First-principles data

| crystal | space group | method | B0 [GPa] |
|---|---|---|---|
| Ti2AgAl3 | P3m1, #156 | PBEsol | 105 |
| NbTa2Mo | Fm-3m, #225 | PET-MAD-S 1.6 (machine-learned potential) | 146 |